DFT results

When a Zn atom (bonded to 4 O; 3.49 Å from the defect) at an O vacancy holding one H (charge +1; as H on metal; the missing O was bonded to 3 In and 1 Ga; nearest metals Ga at 1.9 Å, In at 2.3 Å, In at 2.4 Å, In at 2.5 Å and In at 3.0 Å) in low-density amorphous InGaZnO₄ (5.53 g/cm³) is calculated with LAK on r2SCAN geometries (remark: such values missed their lab check; a learned potential made the glass), the electric quadrupole interaction constant C_Q(⁶⁷Zn) is -25.0 MHz.